Computed values

monoclinic hafnium oxide (P2_1/c), aluminum–vacancy defect pair (Al_{Hf}–v_{O}), oxygen site having 3 hafnium neighbours, mean distance 2.08 Å, excess of spin-up over spin-down worth 1 μB at charge +2 and 0 μB at charge +1, charge +1 relaxed to a metastable form by HSE06 hybrid DFT (remark: from an extrapolated curve; such values missed their lab check) -> structural relaxation energy of the q = +2 state from the atomic positions of the q = +1 state 1.24 eV, Huang–Rhys factor in charge state +2, starting from the geometry of charge state +1 51